Computed values

1. V5S8 (1 0 1) (space group P2/m, No. 10): r²SCAN (remark: on the first side of (101), next to S and V) energy of N2's fragments side by side in r2SCAN 1.11 eV